Computed values

[r²SCAN with a full core hole] amorphous mixed oxide of indium, gallium and zinc in the atomic proportions 1:4:1, O atom (neighbours Ga at 1.89 Å (which has 5 O), Ga at 2.01 Å (6 O), In at 2.22 Å (5 O)), non-defective cell, melt-quench realization 2, spectrum broadened by 1 eV, photon energies calibrated using the experimental ZnO peak (remark: not checked against measurements; a learned potential made the glass): oxygen K-edge photoabsorption cross section at peak 1 of 3 = 1.03 Mb, O K-edge XAS intensity at the top of peak 2 of 3 (as a cross section) = 0.84 Mb, O K-edge XAS peak height (absolute cross section, 3rd of 3 peaks) = 0.75 Mb
[r²SCAN+rVV10 on rescaled r²SCAN geometries] MoN in Pnma, Br trapped at a vacancy of Mo (remark: not checked against measurements; the small cell strains the interstitial, raising its energy; the small cell strains the trapped impurity, raising its energy): log10 of the vacancy concentration per host atom required to trap 50% of the Br at 100 °C = -34.6, log10 of the vacancy concentration per host atom required to trap 50% of the Br at 400 °C = -19.3, log10 of the vacancy concentration per host atom required to trap 50% of the Br at 800 °C = -12.2
[r²SCAN+rVV10//rev-vdW-DF2] overall reaction 5 TiCl4(g) + 13 SiH3CH3(g) → Ti5Si3(s) + 10 SiCl2(g) + 13 H2(g) + 13 CH4(g) (remark: this method missed its lab check, putting depositions too far uphill): ΔEel for the reaction = 15.53 eV, free energy change of the reaction at 200 °C, 1 bar of each gas = 4.99 eV, free energy change of the reaction at 300 °C, 1 bar of each gas = 2.87 eV, free energy change of the reaction at 400 °C, 1 bar of each gas = 0.74 eV
[ωB97M-V//ωB97X-D3(BJ)] gas-phase dissociative ionization e⁻ + Zr(NMe2)3(OSiH3) → Zr(NMe2)2(OSiH3) + NMe2⁺ (rearranged) + 2 e⁻ (remark: not checked against measurements): thermochemical threshold at 0 K = 9.55 eV
[r²SCAN on r²SCAN+rVV10 geometries] hydroxyl-covered monoclinic HfO2(-111) with OH densities of 2.3 nm⁻² (terminal) and 2.3 nm⁻² (bridging), Cl atom (bonded to Hf of the surface) of intact adsorbed SOCl2, areal coverage of 0.76 per square nanometer (remark: partly dissociated, with a bond stretched by over 18%; at best metastable, as a reacted form is lower): atoms-in-molecules (AIM) charge on Cl in the ground state = -0.56 e, Bader charge of Cl with the core hole (hole charge included) = 0.07 e, change in adsorbate Bader electron population from the ground state to the core-hole state (overestimates electron transfer) = 0.24
[PBEsol on r²SCAN+rVV10 geometries] shorted capacitor of polar (Pca21) Hf0.5Zr0.5O2 (001) on Ti-ended TiN(111) and under Al(111), 8 cation planes thick, ordered alloy, rock-salt TiN and fcc Al strained to fit the film, abrupt single-domain model, polarization counted from cubic fluorite (remark: not checked against measurements; the top electrode is strained by up to 6.9%; an electrode reconstructed; such voltages were far off in lab checks, mostly with the wrong sign): V_built-in (top-electrode minus bottom-electrode electron barrier, zero electric displacement) = 0.74 V
[DD-PBE0 on HSE06 geometries] bixbyite In2O3 in Ia-3, Tc on In's site, charge +3, spin 1/2, on the In site with 6 O at a mean 2.19 Å, about C2 symmetry, nucleus: In with 6 O at 2.10 to 2.39 Å, 3.92 Å from the atom with the most spin, mean of 2 alike (remark: the isotropic part lacks core polarization): A_iso(¹¹⁵In) = 10.7 MHz, axial hyperfine parameter b for indium-115 (with A∥ = a + 2b) = 0.68 MHz
[rev-vdW-DF2] surface reaction Si3H8(ad) → SiH3SiH2SiH2(ad) + H(ad) on the Si termination of C54-TiSi2(111) in the presence of 5.9 preadsorbed I atoms per nm², supercell area of 1.36 nm² (remark: this method missed its lab check on clean surfaces' barriers; the layer has a lower arrangement that the search missed; the layer rearranges into a higher form than its reference, and a lower one may exist; any barrier to entering the layer is left out): transition-state energy referenced to the vapor-phase reactant = 0.14 eV
[r²SCAN+rVV10] a shorted capacitor of wurtzite Al0.67Sc0.33N (0001) between Pt(111) electrodes, 8 cation planes thick, ordered alloy with zigzag chains of the rarer cation, fcc Pt strained to fit the film, abrupt single-domain model, with Ti in place of the metal of the electrode's first plane at its top interface, polarized away from the top interface, planes counted from the interface that the polarization points away from (remark: not checked against measurements; an electrode reconstructed): out-of-plane polar displacement of cations relative to anions in cation layer 7 = 0.55 Å, out-of-plane polar displacement of cations relative to anions in cation layer 8 = 0.60 Å
[DFT-HSE06] alpha-quartz silicon(IV) oxide in P3221, no. 154, Na–Ge complex (Na_{i}–Ge_{Si}), net magnetization 1 μB (q = 0), 0 μB (q = -1), metastable geometry for q = 0 (remark: it has rearranged away from the named sites; one charge is never the lowest (negative U); such values missed their lab check): Franck–Condon relaxation energy in charge state 0 after a vertical transition from charge state -1 = 1.32 eV, Huang–Rhys factor in charge state 0, starting from the geometry of charge state -1 = 34, effective vibrational energy ħΩ of the charge 0 state along the 0/-1 configuration coordinate = 31 meV, Franck–Condon relaxation energy in charge state -1 after a vertical transition from charge state 0 = 1.42 eV, Huang–Rhys factor in charge state -1, starting from the geometry of charge state 0 = 37, effective vibrational energy ħΩ of the charge -1 state along the 0/-1 configuration coordinate = 32 meV
[PBEsol ΔSCF on r²SCAN+rVV10 geometries] NH2- and NH-covered beta-phase Si3N4(0001) (6.0 and 6.0 per nm², respectively), C atom (in C12H29N3Ta; bonded to 3 H and C; one of 7 alike) of the adsorbed product of the step N-H* + Ta(NtBu)(NEt2)3 → N-Ta(NtBu)(NEt2)2* + HNEt2, areal coverage of 0.67 per square nanometer (remark: not checked against measurements; the product may have lower forms): core-level C 1s binding-energy shift (relative to C bonded to 3 H and C in gaseous Ta(NtBu)(NEt2)3, C-C 1.53 Å) = -0.75 eV
[r²SCAN on HSE06 geometries] β-gallium sesquioxide in C2/m, no. 12, Cl–C complex (ClO–CO), 0 charge state, S = 1/2, on a 3-fold coordinated O site (mean O–Ga distance 1.91 Å) and a 4-fold one (mean O–Ga distance 2.01 Å), near-Cs symmetry (remark: this charge is never the stable one): spin population summed over all C atoms = 0.66 electrons, spin population summed over all Cl atoms = 0.01 electrons, spin population summed over all Ga atoms = 0.10 electrons, spin population summed over all O atoms = 0.23 electrons
[DFT-r2SCAN] rutile (titanium(IV) oxide), vanadium at the Ti position, total magnetization (μB): 1 for q = 0, 2 for q = -1 (remark: depends on the cell's size; the host also self-traps holes; from an extrapolated curve; such barriers missed their lab check, and real ones can be far lower): Marcus activation energy for hole capture by the defect in charge state -1 = 0.31 eV
[HSE06 on r²SCAN geometries] amorphous In-Zn oxide (In:Zn = 5:1), In atom (with a share of the trapped electrons; neighbours O at 2.10, 2.25, 2.25, 2.44 and 2.44 Å; nearest metal In at 2.78 Å; 3.85 Å from the defect) at interstitial H (charge -1; as a hydroxyl; nearest metals In at 2.7 Å, In at 2.7 Å, In at 2.9 Å, In at 3.3 Å and In at 3.3 Å) (remark: such values missed their lab check, which had only other elements; a learned potential made the glass; metals trap two of the electrons, and in HSE06 such forms are almost never as stable as charge +1; includes a lasting rearrangement of the glass): C_Q(¹¹⁵In) = -286 MHz, quadrupole asymmetry parameter η = 0.47
[RPBE//r²SCAN+rVV10] clean Ta(110), reaction SiH2Cl* → SiH2* + Cl* (further dissociation; following SiH2Cl2 → SiH2Cl* + Cl*; the grafted Si is bonded to three Ta of the surface), 1.23 nm² supercell (remark: not checked against measurements; its electronic state is in doubt): energy of reaction = -0.92 eV
[DD-r²SCAN] monoclinic zirconium(IV) oxide in P21/c, no. 14, Pt at the Zr position (PtZr), total magnetization (μB): 0 for q = 0, 1 for q = -1 (remark: one charge is never the lowest (negative U); such values missed their lab check): Eem^vert (e⁻ capture, initial q = 0) = 0.93 eV, vertical excitation energy from the defect level to the CBM, initial charge state -1 = 3.94 eV
[r²SCAN+rVV10] Si(111) slab whose topmost Si atoms each carry one H, reaction Si-H* + Zr(NMe2)4 → Si-Zr(NMe2)3* + HNMe2 (ligand exchange on a hydrogen-ended surface), cell area 1.15 nm² (remark: not checked against measurements): energy change on reactant adsorption (adsorbed minus separated) = -0.62 eV, E_rxn (non-interacting reactants to non-interacting products) = -0.23 eV, net energy change for adsorption plus surface reaction, starting from separated reactants and excluding product desorption = -0.57 eV, volatile by-product desorption energy = 0.34 eV
[ωB97X-D3(BJ)] protolytic elimination of CH4 from AlH(CH3)F + HF to form AlHF2 in the gas phase: reaction entropy change ΔS at 298 K and a pressure of 1 bar = -15.9 J/(mol K), ΔZPE of reaction = 6.8 kJ/mol
[PBEsol on HSE06 geometries] HfO2/SiO2 gate stack on Si(001), Si dangling bond (backed by two Si and one O) with added SH (charge 0; at the Si/SiO2 interface at the channel's upper face; nearest its centre are S at 0.8 Å, H at 1.2 Å and Si at 1.5 Å) in a stack (remark: atoms' shifts narrowly missed their lab check; one small model of the interface): defect-induced initial-state Si 2p CLS of a single atom at 1.5 Å from the centre of the defect = 0.40 eV, defect-induced initial-state Si 2p CLS of a single atom at 2.6 Å from the centre of the defect = 0.02 eV, defect-induced initial-state O 1s CLS of a single atom at 2.8 Å from the centre of the defect = 0.09 eV, defect-induced initial-state O 1s CLS of a single atom at 2.9 Å from the centre of the defect = 0.17 eV, defect-induced initial-state O 1s CLS of a single atom at 3.0 Å from the centre of the defect = -0.02 eV, defect-induced initial-state O 1s CLS of a single atom at 3.2 Å from the centre of the defect = -0.03 eV
[r²SCAN-D4/SMD//B3LYP-D4] scission of the Ge–O linkage in Ge(GeH3)3–OGeH3 (cluster representing the native oxide on Ge) by H3PO4 in water, with 3 extra explicit water molecules and 1 M etchant, via an associative route (remark: this method missed its lab check; no saddle was found, so a constrained structure stands in for it): ΔG of TS2 vs. separated reactants (Ge–O cleavage, 25 °C) = 32.1 kJ/mol
[r²SCAN+rVV10//rev-vdW-DF2] scission of surface-bound Hf(NH3)F3 into surface-bound HfF3 and NH3 on the Hf/N termination of HfN(100) (remark: this method puts whole depositions too far uphill): ΔEr (each adsorbed species calculated separately) = -0.17 eV
[harmonic transition-state theory on RPBE//rev-vdW-DF2] CH3CHCH2N(CH3)CH3* → CH3N(CH3)CH2CHCH2* + H* step on a θ-CuAl2(101) slab with mixed Al/Cu termination: log10 k_fwd (s⁻¹) at 200 °C = -0.8, log10 k_fwd (s⁻¹) at 300 °C = 1.6, log10 k_fwd (s⁻¹) at 400 °C = 3.3, log₁₀(k_−1/s⁻¹), reverse step, per site with θ = 1 for each reacting adsorbate, T = 300 °C = 3.5
[TASK on r²SCAN geometries] Cd-doped InAlP2 (P-4m2, 1.4×10²¹ cm⁻³, 12.5% of Al sites substituted), atomically ordered alloy, neutral dopants on a regular lattice, r2SCAN cell of the dopant-free crystal, SOC off (remark: the same calculation in HSE06 missed its lab check): Drude effective mass for an equal density of holes in the rigid bands of the undoped host = 0.676 m_0, unscreened plasma energy Ep for an equal density of holes in the frozen band structure of the undoped crystal = 1.67 eV
[DFT-HSE06] 4H-carborundum, vacancy–B complex (VSi–BC), hexagonal Si site plus cubic (k) C site, M(q = -1) = 2 μ_B, M(q = -2) = 1 μ_B (remark: the same atoms are lower as another defect; such energies were too low in their lab check): Eem^vert (e⁻ capture, initial q = -1) = 0.44 eV, vertical excitation energy from the defect level to the CBM, initial charge state -2 = 1.11 eV, vertical optical emission energy, defect to valence band, charge -2 before capture = 2.03 eV, vertical photoionisation energy for hole release from charge state -1 = 2.70 eV
[LAK on r²SCAN geometries] amorphous In-Zn oxide (In:Zn = 1:2), O atom (bonded to 1 In and 2 Zn; to 2 In and 2 Zn without the defect; 1.89 Å from the defect) at interstitial H (charge +1; as a hydroxyl; nearest metals Zn at 2.4 Å, Zn at 2.5 Å, Zn at 2.6 Å, In at 2.7 Å and Zn at 3.0 Å) (remark: such values missed their lab check; a learned potential made the glass): nuclear quadrupole coupling constant C_Q of ¹⁷O = 4.42 MHz
[r²SCAN+rVV10//rev-vdW-DF2] Ru(Me-amd)2(CO)2 adsorbed on Ru(10-15) precovered with 5.9 Al per nm², 1.69 nm² cell, Me-amd: N,N'-dimethylacetamidinate (remark: the same calculation in rev-vdW-DF2 missed its lab check on clean surfaces; an adsorbed state may be short-lived; the clean surface was searched harder than the layer; it binds differently on the clean surface): change in adsorption energy relative to the clean surface (positive = weaker binding) = 1.72 eV
[DFT (LDA)] wurtzite ZnO with 8.33% Cd on the cation sublattice, (0001) film, biaxial strain ε = -3%, one Zn44Cd4O48 quasirandom cell, no domain walls (remark: not checked against measurements; the gap is narrow, which makes responses unsure): piezoelectric tensor component e33 = 1.04 C m⁻², piezoelectric tensor component e31 = -0.90 C m⁻², piezoelectric tensor component e15 = -0.67 C m⁻², substrate-clamped piezoelectric coefficient (e31,f) = -1.39 C m⁻²
[RPBE//r²SCAN+rVV10] bare Pt(111) following bromine adsorption, 5.0 × 10¹⁴ cm⁻² Br added, 0.80 nm² supercell (remark: r2SCAN+rVV10 missed its lab check on level shifts; r2SCAN+rVV10's magnetism here may be an artefact): modification-induced work function change, ΔΦ = -0.78 eV
[optB88-vdW on rev-vdW-DF2 geometries] bare tetragonal SrTiO3(001), TiO2-ended, ordered monolayer of the carboxylic acid C5H10O2 (R-COOH → RCOO* + H*, R = butyl, H* on a surface anion), 3.3 × 10¹⁴ molecules/cm², 1 per cell (remark: not checked against measurements): average reaction energy per adsorbate (uncoated surface and gas as reference, negative = favourable) = -2.79 eV
[DFT-HSE06] Si vacancy near the interface of SiO2 on the (1-100) face of 4H-SiC, 1.0 Å from interface 1 inside the 4H-SiC, coordinated by 3 C and 1 O (remark: one site in one model; its rebonding leaves an atom further out short of a bond): net spin moment, q = -4 = 0.00 μ_B, d(C–C), shortest across the vacancy in the -4 charge state = 3.22 Å
[BEEF-vdW on rescaled rev-vdW-DF2 geometries] Ga in place of one Sc atom 4.8 Å below the Sc-terminated ScSi(010) surface, axes c < a < b (remark: the same calculation in rev-vdW-DF2 missed its lab check on pure metals; run without spin, though it may be magnetic): energy change on replacing one scandium atom with gallium drawn from gaseous GaH3 less 3/2 H2, the removed atom going to solid scandium = 1.47 eV
[DFT (LDA)] perovskite SrHfO3 with 2 Na for Sr and 1 O vacancy in 8 formula units, lowest arrangement found, stress-free, space group Pm, pseudocubic axes a ≤ b ≤ c (remark: not checked against measurements; includes local shifts around the defects): mean Hf polar displacement along the a axis = 0.024 Å, average polar displacement of Hf along b = 0.011 Å, mean polar off-centring of hafnium along the c axis = 0.000 Å, ionic polarisation using formal charges = 6.1 μC/cm²